Relaxed structures from a DFT study of Ni on Y's site in Y2O3 (Ia-3); on the Y site with 6 O at a mean 2.28 Å

They can include metastable forms, forms that only their symmetry keeps from distorting, and reference structures, such as a clean host or a free molecule. Many lattices were held, and may come from another functional. Learned potentials proposed many of the starting structures, and made any amorphous part.

A supercell with the defect (1 Ni, 96 O and 63 Y atoms, net moment 1 μB), relaxed in HSE06:
160
Lattice="0 -10.6089 -10.6089 -10.6089 10.6089 0 10.6089 0 -10.6089" pbc="T T T"
O 6.828 -6.702 -20.181
O 9.765 -9.318 -19.941
O 1.235 -0.856 -19.896
Y 7.613 -5.303 -18.574
Y -2.259 -0.059 -18.601
Y 5.28 -2.642 -18.232
Y 0.037 2.615 -18.246
O 9.242 -6.363 -17.428
O 3.918 -4.249 -17.41
O 1.385 1.038 -17.377
O 6.355 -6.788 -17.302
O 1.037 -3.798 -17.312
O -1.032 -1.503 -17.287
O 6.785 -3.916 -16.97
O 3.792 -1.364 -16.976
O -1.479 1.381 -17.014
Y 7.964 -7.615 -15.936
Y 5.304 -5.298 -15.922
Y 2.64 -2.993 -15.924
Y -2.656 -2.31 -15.909
Y -0.008 -0.002 -15.906
Y 2.657 2.302 -15.899
O 3.816 -6.678 -14.874
O -1.494 -3.935 -14.86
O 9.12 -3.909 -14.865
O 1.482 -1.377 -14.864
O -3.806 1.377 -14.874
O 4.256 -3.807 -14.542
O -4.27 -1.493 -14.526
O 6.362 -1.486 -14.527
O 1.044 1.487 -14.524
O -1.044 3.811 -14.542
O 3.916 -9.553 -14.424
O 6.69 -6.351 -14.442
O 1.379 -4.255 -14.429
O -1.388 -1.048 -14.42
O 3.935 1.042 -14.414
Y 5.302 -7.951 -13.617
Y -0.004 -2.658 -13.608
Y -2.294 -5.331 -13.253
Y 3 -5.302 -13.264
Y -3.013 -0.005 -13.259
Y 2.304 -0.001 -13.256
Y -2.306 5.301 -13.269
Y 7.649 -0.04 -13.235
Y 0.032 -7.996 -12.851
Y -5.33 -2.655 -12.902
Y 5.302 -2.656 -12.916
Y -0.002 2.65 -12.91
O 1.379 -6.336 -12.097
O -3.93 -4.264 -12.102
O 6.678 -4.27 -12.113
O -6.738 -1.042 -12.104
O 3.93 -1.034 -12.09
O -1.386 1.039 -12.099
O 1.382 4.251 -12.094
O 4.262 -6.79 -11.993
O -1.049 -3.83 -11.988
O 1.045 -1.494 -11.987
O -4.274 1.483 -11.992
O 6.44 1.484 -11.983
O 4.268 3.806 -11.983
O -1.041 6.781 -11.994
O 1.525 -9.185 -11.653
O 3.813 -3.919 -11.655
O 6.783 -1.395 -11.664
O -1.492 3.92 -11.656
O -1.472 -6.742 -11.64
O -3.844 -1.381 -11.643
O 1.49 1.38 -11.646
Y 2.645 -7.61 -10.606
Y 0.005 -5.302 -10.605
Y 5.304 -5.304 -10.609
Y -2.658 -3.001 -10.614
Y 2.658 -2.299 -10.606
Y -8.04 -2.223 -10.637
Y -5.326 0.007 -10.612
Y 0 0 -10.609
Y 5.326 -0.007 -10.606
Ni 10.608 -0.001 -10.608
Y 8.04 2.223 -10.581
Y -2.658 2.299 -10.612
Y 2.658 3.001 -10.604
Y -0.005 5.302 -10.613
Y -2.645 7.61 -10.612
O 1.492 -3.92 -9.561
O -1.49 -1.38 -9.572
O -6.783 1.395 -9.554
O 3.844 1.382 -9.574
O -3.813 3.919 -9.563
O 1.472 6.742 -9.578
O -1.523 9.186 -9.566
O 1.04 -6.781 -9.224
O -4.268 -3.806 -9.235
O -6.44 -1.484 -9.235
O 4.274 -1.483 -9.226
O -1.045 1.494 -9.23
O 1.049 3.83 -9.23
O -4.261 6.79 -9.225
O -1.382 -4.251 -9.124
O 1.386 -1.039 -9.118
O -3.93 1.034 -9.128
O 6.737 1.042 -9.114
O -6.678 4.27 -9.105
O 3.93 4.264 -9.116
O -1.378 6.336 -9.121
Y -0.031 7.996 -8.367
Y 0.002 -2.65 -8.308
Y -5.302 2.656 -8.302
Y 5.329 2.655 -8.316
Y -7.649 0.04 -7.983
Y -2.304 0.001 -7.962
Y 3.013 0.005 -7.959
Y -3 5.302 -7.954
Y 2.294 5.33 -7.965
Y 2.307 -5.301 -7.949
Y 0.003 2.658 -7.609
Y -5.302 7.951 -7.601
O -3.935 -1.042 -6.804
O 1.388 1.048 -6.798
O -1.379 4.255 -6.789
O -6.69 6.351 -6.776
O -3.916 9.553 -6.794
O 1.043 -3.811 -6.676
O -1.044 -1.487 -6.694
O -6.362 1.486 -6.691
O 4.27 1.493 -6.691
O -4.256 3.807 -6.676
O -1.482 1.377 -6.354
O -9.12 3.909 -6.353
O 1.495 3.935 -6.358
O 3.806 -1.377 -6.344
O -3.816 6.678 -6.343
Y 0 -5.304 -5.304
Y -2.657 -2.302 -5.319
Y -5.304 0 -5.304
Y 0.008 0.001 -5.312
Y 5.304 0 -5.304
Y 2.656 2.31 -5.309
Y -2.64 2.993 -5.294
Y -5.304 5.298 -5.296
Y 0 5.304 -5.304
Y -7.964 7.615 -5.282
O 1.479 -1.381 -4.203
O -3.792 1.364 -4.242
O -6.785 3.916 -4.248
O 1.031 1.503 -3.931
O -1.037 3.798 -3.905
O -6.355 6.788 -3.916
O -1.384 -1.038 -3.841
O -3.919 4.249 -3.808
O -9.242 6.363 -3.79
Y -0.037 -2.615 -2.972
Y -5.28 2.642 -2.986
Y 2.26 0.059 -2.617
Y -7.613 5.303 -2.644
O -1.235 0.856 -1.321
O -9.765 9.318 -1.277
O -6.828 6.702 -1.037
Y -5.304 5.304 0

A supercell with the defect (1 Ni, 96 O and 63 Y atoms, net moment 3 μB), relaxed in HSE06:
160
Lattice="0 -10.6089 -10.6089 -10.6089 10.6089 0 10.6089 0 -10.6089" pbc="T T T"
O 6.811 -6.7 -20.175
O 9.694 -9.226 -19.902
O 1.315 -0.915 -19.834
Y 7.61 -5.307 -18.57
Y -2.245 -0.022 -18.617
Y 5.291 -2.648 -18.224
Y 0.025 2.63 -18.239
O 9.236 -6.359 -17.418
O 3.922 -4.258 -17.403
O 1.388 1.044 -17.387
O 6.352 -6.794 -17.296
O 1.042 -3.797 -17.309
O -1.036 -1.491 -17.328
O 6.788 -3.922 -16.963
O 3.8 -1.374 -16.966
O -1.485 1.378 -17
Y 7.961 -7.616 -15.927
Y 5.304 -5.305 -15.914
Y 2.648 -2.999 -15.916
Y -2.652 -2.301 -15.928
Y 0.001 0 -15.917
Y 2.658 2.305 -15.908
O 3.815 -6.688 -14.865
O -1.494 -3.928 -14.871
O 9.116 -3.92 -14.869
O 1.484 -1.381 -14.87
O -3.811 1.377 -14.872
O 4.255 -3.821 -14.531
O -4.262 -1.494 -14.536
O 6.351 -1.493 -14.528
O 1.041 1.487 -14.531
O -1.043 3.809 -14.538
O 3.909 -9.567 -14.406
O 6.686 -6.354 -14.429
O 1.377 -4.263 -14.42
O -1.383 -1.044 -14.437
O 3.929 1.043 -14.419
Y 5.301 -7.962 -13.607
Y -0.005 -2.656 -13.613
Y -2.3 -5.32 -13.261
Y 2.992 -5.319 -13.256
Y -3.004 -0.004 -13.264
Y 2.302 0 -13.261
Y -2.306 5.299 -13.266
Y 7.632 -0.024 -13.238
Y -0.019 -8.01 -12.852
Y -5.319 -2.652 -12.909
Y 5.299 -2.657 -12.914
Y 0.001 2.652 -12.911
O 1.377 -6.394 -12.095
O -3.927 -4.263 -12.103
O 6.69 -4.258 -12.102
O -6.716 -1.035 -12.099
O 3.921 -1.041 -12.096
O -1.381 1.04 -12.101
O 1.381 4.262 -12.093
O 4.25 -6.81 -11.982
O -1.043 -3.829 -11.993
O 1.04 -1.492 -11.99
O -4.261 1.483 -11.99
O 6.391 1.486 -11.987
O 4.263 3.812 -11.986
O -1.044 6.778 -11.998
O 3.809 -3.929 -11.652
O -3.826 -1.384 -11.653
O 6.777 -1.387 -11.654
O -1.492 -6.72 -11.644
O 1.492 1.382 -11.649
O -1.487 3.922 -11.65
O 1.384 -9.294 -11.523
Ni 0 -10.603 -10.602
Y 2.628 -7.635 -10.587
Y 0.001 -5.31 -10.609
Y 5.305 -5.305 -10.609
Y -2.655 -3.005 -10.613
Y 2.652 -2.302 -10.608
Y -8.007 -2.244 -10.628
Y -5.307 0 -10.608
Y 0 0 -10.609
Y 5.308 0 -10.61
Y 8.006 2.244 -10.591
Y -2.652 2.302 -10.61
Y 2.655 3.005 -10.605
Y 0 5.309 -10.61
Y -2.628 7.635 -10.632
O -1.388 9.292 -9.691
O 1.487 -3.922 -9.569
O -1.491 -1.382 -9.569
O -6.777 1.387 -9.565
O 3.827 1.384 -9.565
O -3.809 3.929 -9.566
O 1.492 6.72 -9.573
O 1.044 -6.779 -9.221
O -4.263 -3.811 -9.232
O -6.391 -1.485 -9.23
O 4.261 -1.484 -9.228
O -1.039 1.491 -9.228
O 1.043 3.829 -9.226
O -4.249 6.81 -9.236
O -1.381 -4.262 -9.125
O 1.382 -1.04 -9.117
O -3.92 1.041 -9.122
O 6.719 1.036 -9.118
O -6.69 4.258 -9.117
O 3.927 4.263 -9.115
O -1.377 6.392 -9.124
Y 0.018 8.009 -8.367
Y -0.001 -2.652 -8.307
Y -5.298 2.657 -8.304
Y 5.318 2.652 -8.308
Y 2.306 -5.299 -7.953
Y -7.631 0.023 -7.979
Y -2.302 0 -7.957
Y 3.004 0.004 -7.954
Y -2.992 5.319 -7.962
Y 2.3 5.32 -7.957
Y 0.005 2.655 -7.605
Y -5.301 7.961 -7.611
O -3.928 -1.043 -6.799
O 1.384 1.044 -6.781
O -1.377 4.263 -6.798
O -6.686 6.353 -6.79
O -3.909 9.566 -6.811
O 1.043 -3.81 -6.681
O -1.041 -1.487 -6.687
O -6.35 1.492 -6.69
O 4.262 1.493 -6.681
O -4.255 3.821 -6.687
O -9.117 3.919 -6.351
O -3.815 6.687 -6.352
O 3.812 -1.378 -6.347
O -1.484 1.381 -6.349
O 1.494 3.927 -6.346
Y 0 -5.304 -5.305
Y -2.657 -2.306 -5.31
Y -5.304 0 -5.304
Y 0 -0.001 -5.301
Y 5.304 -0.001 -5.304
Y 2.651 2.299 -5.288
Y -2.648 2.998 -5.302
Y -5.304 5.305 -5.304
Y 0 5.304 -5.304
Y -7.961 7.616 -5.292
O -3.799 1.373 -4.25
O -6.788 3.922 -4.256
O 1.486 -1.378 -4.221
O 1.035 1.49 -3.889
O -1.043 3.796 -3.909
O -6.352 6.794 -3.922
O -1.387 -1.045 -3.83
O -3.922 4.257 -3.816
O -9.236 6.358 -3.801
Y -0.022 -2.631 -2.979
Y -5.29 2.648 -2.993
Y 2.243 0.019 -2.599
Y -7.61 5.308 -2.648
O -1.318 0.917 -1.384
O -9.684 9.216 -1.321
O -6.811 6.7 -1.043
Y -5.305 5.305 0
